Computed values

Task: estimate the r²SCAN+rVV10 result for Pb substituting for Al (next to 3 C) in Al6C3N2 (R-3m) (1 in 18) (remark: doubtful: the moment doesn't fit the electron count, so bands are partly filled on this k-mesh).
Answer: total spin moment ms of the cell 0.625 μB and maximum spin magnetic moment on a single atom 0.012 μB

Task: estimate the TASK result for a P(O) center in caesium peroxide (Cmce, No. 64) (sublattice concentration 1/16).
Answer: total spin moment ms of the cell 1 μB and maximum spin magnetic moment on a single atom 0.287 μB

Q: What does DFT (r2SCAN) give for a Nb(Sn) center in dicalcium stannate (Pbam, No. 55) (sublattice concentration 1/4)?
A: The total spin moment ms of the cell is 1 μB.

Task: estimate the PBEsol+U result for a Ru(V) center in scheelite-type yttrium vanadate (sublattice concentration 1/4).
Answer: total spin moment ms of the cell 1 μB and maximum spin magnetic moment on a single atom 0.564 μB

Q: What does AM05 give for a neutral V(Rb) center in Rb2GeAs2 (Ibam, No. 72) (supercell size: 30 atoms) (remark: doubtful)?
A: The total spin moment ms of the cell is 0.217 μB and the maximum spin magnetic moment on a single atom is 0.019 μB.

Task: estimate the DFT (r2SCAN) result for a Mn(Mg) center in MgVO3 (Cmcm, No. 63) (sublattice concentration 1/6).
Answer: total spin moment ms of the cell 11 μB and maximum spin magnetic moment on a single atom 4.082 μB

Q: What does WC give for a Bi(Cu) center in CuPN2 (I-42d, No. 122) (sublattice concentration 1/8)?
A: The total spin moment ms of the cell is 0.000 μB and the maximum spin magnetic moment on a single atom is 0.000 μB.

Task: estimate the DFT (r2SCAN) result for As substituting for Te (next to 1 Cd and 3 Zn) in Cd3Zn4S3Te4 (R3m) (1 in 12) (remark: doubtful).
Answer: total spin moment ms of the cell 0.264 μB and maximum spin magnetic moment on a single atom 0.073 μB

Q: What does r²SCAN+D3(BJ)-ATM give for Zn substituting for Ag in RbLiAg2Br4 (I222) (1 in 8)?
A: The total spin moment ms of the cell is 1 μB and the maximum spin magnetic moment on a single atom is 0.223 μB.

Q: What does mBEEF give for a neutral Sb vacancy in AuSbS2 (P-1) (32-atom cell)?
A: The total spin moment ms of the cell is 0.999 μB and the maximum spin magnetic moment on a single atom is 0.208 μB.

Q: What does DFT-PBEsol give for a P(Te) center in FrRb3Te2 (P-4m2, No. 115) (sublattice concentration 1/8)?
A: The total spin moment ms of the cell is 1 μB and the maximum spin magnetic moment on a single atom is 0.739 μB.

Q: What does DFT-PBEsol give for a P(O) center (3-fold site) in PrC3O6H3 (R3m, No. 160) (sublattice concentration 1/12)?
A: The total spin moment ms of the cell is 3 μB and the maximum spin magnetic moment on a single atom is 1.812 μB.

Task: estimate the DFT-PBEsol result for Au substituting for Zn in ZnCrPO5 (P-1) (1 in 4) (remark: doubtful: the moment doesn't fit the electron count, so bands are partly filled on this k-mesh).
Answer: total spin moment ms of the cell 0.503 μB and maximum spin magnetic moment on a single atom 2.260 μB

Task: estimate the DFT (r2SCAN) result for a Cd(Al) center (next to 8 Al and 4 W) in Ti2WAgAl8 (P4mm, No. 99) (sublattice concentration 1/16) (remark: doubtful: two programs disagree under PBEsol).
Answer: total spin moment ms of the cell 0.000 μB

Q: What does r²SCAN+D3(BJ)-ATM give for a neutral P vacancy (site 4 of 4) in InAl2P3 (R3) (48-atom cell)?
A: The total spin moment ms of the cell is 1 μB and the maximum spin magnetic moment on a single atom is 0.082 μB.

Task: estimate the DFT (r2SCAN) result for a Ni(Fe) center in R-phase bismuth iron oxide (sublattice concentration 1/6).
Answer: total spin moment ms of the cell 1.995 μB and maximum spin magnetic moment on a single atom 3.952 μB